At the HSE06 with spin–orbit coupling level, n-type carriers in orthorhombic cesium carbonate (Cs₂CO₃) (space group Pnma) shows a 900 K Seebeck coefficient when doped to 1e+18 carriers per cubic centimeter of -564 μV K⁻¹, a 900 K Seebeck coefficient when doped to 1e+19 carriers per cubic centimeter of -367 μV K⁻¹ and a 900 K Seebeck coefficient when doped to 1e+20 carriers per cubic centimeter of -181 μV K⁻¹. According to HSE06 with spin–orbit coupling, n-type carriers in trigonal LaAgZnAs₂ (space group P3m1) has a 900 K Seebeck coefficient when doped to 1e+18 carriers per cubic centimeter of -253 μV K⁻¹, a 900 K Seebeck coefficient when doped to 1e+19 carriers per cubic centimeter of -482 μV K⁻¹, a 900 K Seebeck coefficient when doped to 1e+20 carriers per cubic centimeter of -304 μV K⁻¹ and a 900 K Seebeck coefficient when doped to 1e+21 carriers per cubic centimeter of -148 μV K⁻¹. At the r²SCAN with spin–orbit coupling level, n-type carriers in orthorhombic vanadyl arsenate (VO(AsO₄)) (space group Pnma) (remark: The electrons are so heavy that they may hop rather than move in bands, which the calculation assumes) shows a 900 K Seebeck coefficient when doped to 1e+18 carriers per cubic centimeter of -807 μV K⁻¹, a 900 K Seebeck coefficient when doped to 1e+19 carriers per cubic centimeter of -609 μV K⁻¹, a 900 K Seebeck coefficient when doped to 1e+20 carriers per cubic centimeter of -410 μV K⁻¹ and a 900 K Seebeck coefficient when doped to 1e+21 carriers per cubic centimeter of -211 μV K⁻¹. At the HSE06 with spin–orbit coupling level, electrons in hexagonal La2O2S (space group P-3m1) shows a 900 K Seebeck coefficient when doped to 1e+18 carriers per cubic centimeter of -727 μV K⁻¹, a 900 K Seebeck coefficient when doped to 1e+19 carriers per cubic centimeter of -529 μV K⁻¹, a 900 K Seebeck coefficient when doped to 1e+20 carriers per cubic centimeter of -335 μV K⁻¹ and a 900 K Seebeck coefficient when doped to 1e+21 carriers per cubic centimeter of -164 μV K⁻¹. According to r²SCAN with spin–orbit coupling, mobile holes (h⁺) in orthorhombic ruthenium tetracarbonyl (RuC₄O₄) (space group Ibam) has a 900 K Seebeck coefficient when doped to 1e+18 carriers per cubic centimeter of 762 μV K⁻¹, a 900 K Seebeck coefficient when doped to 1e+19 carriers per cubic centimeter of 563 μV K⁻¹, a 900 K Seebeck coefficient when doped to 1e+20 carriers per cubic centimeter of 365 μV K⁻¹ and a 900 K Seebeck coefficient when doped to 1e+21 carriers per cubic centimeter of 163 μV K⁻¹. At the r²SCAN with spin–orbit coupling level, electrons in CaBiO3 (space group R3) (remark: The undoped crystal's own electrons and holes change the coefficient by 10 μV/K or more up to 10¹⁸ per cm³ at 900 K, and the second set's often at heavier doping and lower temperature too. Those values hang on the gap, and on giving electrons and holes the same relaxation time. r2SCAN usually makes a gap too narrow. HSE06 gives these bands a gap of 1.66 eV) shows a 900 K Seebeck coefficient when doped to 1e+18 carriers per cubic centimeter of -577 μV K⁻¹, a 900 K Seebeck coefficient when doped to 1e+19 carriers per cubic centimeter of -493 μV K⁻¹, a 900 K Seebeck coefficient when doped to 1e+20 carriers per cubic centimeter of -300 μV K⁻¹ and a 900 K Seebeck coefficient when doped to 1e+21 carriers per cubic centimeter of -126 μV K⁻¹. At the HSE06 with spin–orbit coupling level, n-type carriers in L21 Ru₂NbAl shows a 900 K Seebeck coefficient when doped to 1e+18 carriers per cubic centimeter of -18 μV K⁻¹, a 900 K Seebeck coefficient when doped to 1e+19 carriers per cubic centimeter of -80 μV K⁻¹ and a 900 K Seebeck coefficient when doped to 1e+20 carriers per cubic centimeter of -158 μV K⁻¹. At the r²SCAN with spin–orbit coupling level, mobile holes (h⁺) in orthorhombic YAlGeO₅ (space group Pbam) (remark: The holes are so heavy that they may hop rather than move in bands, which the calculation assumes) shows a 900 K Seebeck coefficient when doped to 1e+18 carriers per cubic centimeter of 853 μV K⁻¹, a 900 K Seebeck coefficient when doped to 1e+19 carriers per cubic centimeter of 655 μV K⁻¹, a 900 K Seebeck coefficient when doped to 1e+20 carriers per cubic centimeter of 457 μV K⁻¹ and a 900 K Seebeck coefficient when doped to 1e+21 carriers per cubic centimeter of 258 μV K⁻¹. At the r²SCAN with spin–orbit coupling level, mobile holes (h⁺) in tetragonal strontium orthostannate (Sr₂SnO₄) (space group P4₂/ncm) (remark: The holes are so heavy that they may hop rather than move in bands, which the calculation assumes) shows a 900 K Seebeck coefficient when doped to 1e+18 carriers per cubic centimeter of 866 μV K⁻¹, a 900 K Seebeck coefficient when doped to 1e+19 carriers per cubic centimeter of 668 μV K⁻¹, a 900 K Seebeck coefficient when doped to 1e+20 carriers per cubic centimeter of 469 μV K⁻¹ and a 900 K Seebeck coefficient when doped to 1e+21 carriers per cubic centimeter of 273 μV K⁻¹. At the r²SCAN with spin–orbit coupling level, n-type carriers in spinel zinc rhodium oxide shows a 900 K Seebeck coefficient when doped to 1e+18 carriers per cubic centimeter of -713 μV K⁻¹, a 900 K Seebeck coefficient when doped to 1e+19 carriers per cubic centimeter of -524 μV K⁻¹, a 900 K Seebeck coefficient when doped to 1e+20 carriers per cubic centimeter of -328 μV K⁻¹ and a 900 K Seebeck coefficient when doped to 1e+21 carriers per cubic centimeter of -148 μV K⁻¹. At the HSE06 with spin–orbit coupling level, n-type carriers in tetragonal La₃MoN₅ (space group I4/mcm) shows a 900 K Seebeck coefficient when doped to 1e+18 carriers per cubic centimeter of -736 μV K⁻¹, a 900 K Seebeck coefficient when doped to 1e+19 carriers per cubic centimeter of -542 μV K⁻¹, a 900 K Seebeck coefficient when doped to 1e+20 carriers per cubic centimeter of -345 μV K⁻¹ and a 900 K Seebeck coefficient when doped to 1e+21 carriers per cubic centimeter of -157 μV K⁻¹. At the r²SCAN with spin–orbit coupling level, mobile holes (h⁺) in hexagonal InGaO₃ shows a 900 K Seebeck coefficient when doped to 1e+18 carriers per cubic centimeter of 892 μV K⁻¹, a 900 K Seebeck coefficient when doped to 1e+19 carriers per cubic centimeter of 694 μV K⁻¹, a 900 K Seebeck coefficient when doped to 1e+20 carriers per cubic centimeter of 496 μV K⁻¹ and a 900 K Seebeck coefficient when doped to 1e+21 carriers per cubic centimeter of 299 μV K⁻¹.